Calculated properties

dimolybdenum carbide [Pbcn, no. 60], F hopping between interstitial positions, highest saddle point along the three-dimensional migration path, F adjacent to 4 Mo and 3 C by DFT-r2SCAN => shortest fluorine-molybdenum distance 2.01 Å, shortest fluorine-carbon distance 2.22 Å, distance from F to the nearest ideal Mo lattice site 1.54 Å, site-to-site distance d for the F jump 3.13 Å